Compound	Space group	System	Theory	Remark	Result
orthorhombic LaAuS2	Pbcm, no. 57	197Au Mössbauer spectroscopy	r2SCAN	-	quadrupolar splitting for Au 4.88 mm/s; electric field gradient Vzz at Au 41.9 ×10²¹ V/m²; Au-site field-gradient asymmetry parameter 0.79
SrB2S4	P21/c	-	r2SCAN	-	hole polaron effective mass 2.9 m0
wurtzite-stannite Cu2HgGeS4	-	neutral Ge monovacancy, germanium-rich environment	r2SCAN	ends as Cu on Ge's site beside a vacancy of Cu	E_f 1.9 eV
MoFe2 Laves phase	P6_3/mmc, no. 194	-	r2SCAN with spin–orbit coupling	-	magnetic anisotropy constant K -0.40 MJ/m³; E_MAE -0.049 meV per magnetic atom
orthorhombic chromium sulfide bromide	Pmmn, no. 59	-	r2SCAN with spin–orbit coupling	-	μ_orb of Cr (spins ∥ b) -0.002 μB
tetragonal LaTaIr	P4/nmm, no. 129	193Ir Mössbauer spectroscopy	r2SCAN	-	quadrupolar splitting for Ir -0.41 mm/s; electric field gradient Vzz at Ir -2.63 ×10²¹ V/m²; Ir-site field-gradient asymmetry parameter 0.00
tetragonal Ba2SrAg	P4mm, no. 99	-	r2SCAN	-	resistivity × MFP, worst axis 117 ×10⁻¹⁶ Ω m²; spin polarization of the current 3 %
tetragonal Hf2Ir	I4/mcm, no. 140	193Ir Mössbauer spectroscopy	r2SCAN	-	quadrupolar splitting for Ir -1.90 mm/s; electric field gradient Vzz at Ir -12.3 ×10²¹ V/m²; Ir-site field-gradient asymmetry parameter 0.00